First-principles data

[BEEF-vdW] Ag2Cu3Pt in Cm, No. 8, Pd substituting for Pt (Pd_{Pt}), 1 in 9: electronic DOS in a window of about ±0.4 eV centered on the Fermi energy = 0.321 states/eV per atom
[AM05] I3Sc, isolated sheet: conduction band minimum below the vacuum level = 3.8 eV
[rev-vdW-DF2] Ge6TaTi2 in C222, No. 21, (001) facet, 20.2 Å film: WF = 4.1 eV
[PBEsol+DMFT] Fe5NiPd2Pt2 in P4mm, No. 99, (110) facet, 3.7 Å film: highest long-lived on-site d-electron moment in the paramagnetic (PM) phase = 2.897 Bohr magnetons, highest instantaneous on-site magnetic moment of the d electrons = 3.012 Bohr magnetons
[rMS-RPBEl] GaNi2S3 in Cc, No. 9, neutral S vacancy defect (Vac_{S}) (site 3 of 3), 36-atom cell, from the pure elements (remark: doubtful: it includes the strain energy of another functional's geometry): defect formation enthalpy ΔHf = 1.8 eV
[hybrid DFT (HSE06)] GaIn5S8 in I-4, No. 82, neutral S vacancy defect (Vac_{S}) (next to 4 In), 28-atom cell, from the pure elements (remark: doubtful: it includes the strain energy of another functional's geometry): defect formation enthalpy ΔHf = 0.7 eV
[DFT-PBEsol] Pt2Al, (100) film, about 11 Å thick, with Pd for the outermost Pt: WF = 4.5 eV
[SevenNet-0 (machine-learned potential)] InSe2Y in R-3m, No. 166, neutral Se vacancy defect (Vac_{Se}), 28-atom cell, from the pure elements: defect formation enthalpy ΔHf = 2.8 eV
[r2SCAN+SOC] In7Sc3 in P-1, No. 2, Hf substituting for Sc (Hf_{Sc}) (next to 10 In and 2 Sc), 1 in 9 (remark: doubtful: it includes the strain energy of another functional's geometry): energy of substitution = 0.7 eV
[DFT (r2SCAN)] HCuOF in P21/c: largest on-site spin moment = 0.720 Bohr magnetons
[DFT-PBEsol] Nb2Rh9Sc in P4/mmm, No. 123: electronic DOS in a window of about ±0.4 eV centered on the Fermi energy = 0.807 states/eV per atom
[DFT-PBEsol] HgSe2Zn in P-4m2, No. 115, neutral interstitial O atom (O_{i}), 32-atom cell, from the pure elements: defect formation enthalpy ΔHf = 0.0 eV
[SevenNet-0 (machine-learned potential)] Cu2LiS4Ta in P-42m, No. 111: bulk elastic modulus = 23 GPa
[DFT (r2SCAN)] AlCuNi2 in Pmmm, No. 47, (110) facet, 6.2 Å film: electronic DOS in a window of about ±0.2 eV centered on the Fermi energy = 0.389 states/eV per atom
[DFT (r2SCAN)] Fe7Ti in Im-3m, No. 229, neutral Fe vacancy defect (Vac_{Fe}) (next to 8 Fe), 32-atom cell (remark: doubtful): electronic DOS in a window of about ±0.4 eV centered on the Fermi energy = 0.678 states/eV per atom, spin polarisation of the electronic states near the Fermi level = -49.11 %, total spin moment per cell = 61.16 Bohr magnetons, largest on-site spin moment = 2.776 Bohr magnetons
[MS0] Ag9Cu in P4/mmm, No. 123: electronic DOS in a window of about ±0.2 eV centered on the Fermi energy = 0.275 states/eV per atom
[DFT (r2SCAN)] Ir2LaSbSn in P4/nmm, No. 129, (100) facet, 6.6 Å film: calculated energy gap = 0.0 eV
[DFT (r2SCAN)] InN2Sc in Pmc21, No. 26, neutral N vacancy defect (Vac_{N}) (site 2 of 2), 32-atom cell: total spin moment per cell = 1 Bohr magnetons, largest on-site spin moment = 0.071 Bohr magnetons
[DFT (r2SCAN)] Cu2HfS3 in C2/m, No. 12, (110) facet, 3.6 Å film: calculated minimum vertical band gap = 1.480 eV
[rev-vdW-DF2] HfPt2Se8Sn in P-1, No. 2: electronic DOS in a window of about ±0.4 eV centered on the Fermi energy = 0.199 states/eV per atom
[SOGGA] Cu2Sc3Zn in P-3m1, No. 164: electronic DOS in a window of about ±0.4 eV centered on the Fermi energy = 0.886 states/eV per atom
[DFT-PBEsol] Bi3Sr5 in P63/mcm, No. 193, La substituting for Sr (La_{Sr}) (14-fold site), 1 in 20: energy of substitution = 0.4 eV
[DFT-PBEsol] Ge5SSe3SnTe2 in Cm, No. 8 (remark: doubtful: the gap is so narrow that the bands may be inverted): reciprocal of the direction-averaged inverse hole effective mass = 0.160 m₀
[EAM (force field)] AuPdPt4 in P4/mmm, No. 123: polycrystalline shear modulus in the Voigt-Reuss-Hill approximation = 48.05 GPa, E_VRH = 134.9 GPa, C11 = 345.3 GPa, C12 = 191.8 GPa, C13 = 208.8 GPa, C33 = 242.1 GPa